Calculated properties

Within r2SCAN meta-GGA, ZrMnRhGe (space group F-43m) is found to have an elastic constant C44 of 84.04 GPa, a Poisson's ratio (Hill average) of 0.304, a longitudinal speed of sound in a polycrystal of 5.886 km/s, a transverse speed of sound in a polycrystal of 3.122 km/s and an elastic Debye temperature of 424.6 K.

Within PET-MAD-S 1.6 (machine-learned potential), NbLiTe2 (space group P6_3/mmc) is found to have an energy of formation of -0.80 eV/atom.

Ga8Mn3Hf (space group P3m1) (pressurized to 1.5 GPa) was studied in r2SCAN meta-GGA, where its density of states within about 0.4 eV of the Fermi level equals 0.389 states/eV per atom, its spin polarisation near the Fermi level equals -9.35 % and its largest spin moment on one atom equals 3.933 μB.

Within CAM-B3LYP, Mg3S2Te (space group P63mc) is found to have a computed band gap of 4.98 eV.